Computed values

The Fe(Ga)–O(N) complex in GaN (charge 0, spin 2, about Cs symmetry, nucleus: Ga with 4 N at 1.90 to 1.96 Å, 3.28 Å from the atom with the most spin) was studied in HSE06, where its quadrupole coupling eQVzz/h of ⁶⁹Ga equals -15.0 MHz, its field-gradient asymmetry η equals 0.23, its net spin on the atom (in its Voronoi cell) equals 0.002 electrons, its net s spin on the atom (in its PAW sphere) equals -0.001 electrons and its net d spin on the atom (in its PAW sphere) equals 0.001 electrons.

Within DD-PBE0 on HSE06 geometries, the Be(Ga)–Zr(Ga) complex in monoclinic Ga₂O₃ (charge +1, spin 1/2, on the Ga site with 4 O at a mean 1.84 Å and the Ga site with 6 O at a mean 2.00 Å, about C1 symmetry, nucleus: Ga with 4 O at 1.83 to 1.88 Å, 3.35 Å from the atom with the most spin) is found to have a quadrupole coupling eQVzz/h of ⁶⁹Ga of 21.9 MHz and a net spin on the atom (in its Voronoi cell) of 0.000 electrons.